## In2Au5Sb2 (10-11) surface (P-3m1), film 13.7 angstroms in thickness
BEEF-vdW results
density of states within about 0.2 eV of the Fermi level: 0.448 states/eV per atom

## Sc2MgB6 (10-10) surface (P6/mmm), film 18.6 angstroms in thickness
WC results
density of states within about 0.2 eV of the Fermi level: 0.234 states/eV per atom

## Mo3TaC2N2 (11-20) surface (P-6m2), film 4.3 angstroms in thickness
DFT-HSE06 results
density of states within about 0.2 eV of the Fermi level: 0.379 states/eV per atom

## ZnAuPdMg, (110) slab, ~13 Å thick
BEEF-vdW results
density of states within about 0.2 eV of the Fermi level: 0.393 states/eV per atom